Computed values

| crystal | space group | case | method | remark | surface energy γ [J m-2] |
|---|---|---|---|---|---|
| tetragonal AlZr₂N₃ | I4/mmm | (001) surface, 20.0 Å film | revPBE | doubtful: it includes the strain energy of another functional's geometry | 1.54 |
| HfSe | P-6m2 | (11-20) surface, 8.7 Å film | LDA | doubtful: it includes the strain energy of another functional's geometry | 1.77 |
| rhombohedral CdPbTe₂ | R3̄m | (112̄0) surface, 11.2 Å film | r2SCAN+rVV10 | - | 0.51 |
| rhombohedral NbSi₃C₄ | R3m | (112̄0) surface, 4.7 Å film | r²SCAN | - | 2.43 |